DFT results

crystal	space group	system	functional	remark	result	observed
In2GaAs3	R3	Fe_Ga (site 1 of 2), 1 in 4	HSE12	-	theoretical widest gap near the Fermi level 0.878 eV; theoretical gap between filled and empty levels 0.878 eV; net spin moment of the cell 5 μB; largest spin moment on one atom 3.928 μB	-
Mg8O2AsS5	Cc	middle pair	HSE06	-	theoretical widest gap near the Fermi level 1.445 eV; theoretical gap between filled and empty levels 1.445 eV; net spin moment of the cell 2 μB; largest spin moment on one atom 0.477 μB; interaction energy of the pair (negative for attraction) -0.117 eV	-
Sn2Ge2SSe7	P1	In_Ge (next to 6 Se), 1 in 4	HSE06+D3(BJ)	-	theoretical widest gap near the Fermi level 0.500 eV; theoretical gap between filled and empty levels 0.000 eV	-
CsNiBr3	P63/mmc	neutral H interstitial, 30-atom cell	HSE06	doubtful	theoretical widest gap near the Fermi level 3.155 eV; theoretical gap between filled and empty levels 3.155 eV; net spin moment of the cell 9 μB; largest spin moment on one atom 1.615 μB	-
Hg2Sb12Se7Te14	R3	far pair	rVV10	-	theoretical widest gap near the Fermi level 0.331 eV; theoretical gap between filled and empty levels 0.000 eV	-
h-WO3	P6/mmm	Ag_W, 11.1% Ag	r2SCAN	-	theoretical widest gap near the Fermi level 0.311 eV; theoretical gap between filled and empty levels 0.000 eV	WO3 (hexagonal, P6/mmm): optical gap = 3.17 eV (nanostructure, hydrothermal nanosheet film grown with 20% ethanol, UV-Vis Tauc plot)
Mg16PSe15	Imm2	-	HSE06	-	theoretical widest gap near the Fermi level 1.780 eV; theoretical gap between filled and empty levels 1.530 eV; largest spin moment on one atom 0.493 μB	-
MgS2O7	P-1	vanadium at the sulfur position (4-fold site), 1 in 8	HSE06	-	theoretical widest gap near the Fermi level 2.854 eV; theoretical gap between filled and empty levels 2.358 eV; net spin moment of the cell 1 μB; largest spin moment on one atom 0.756 μB	-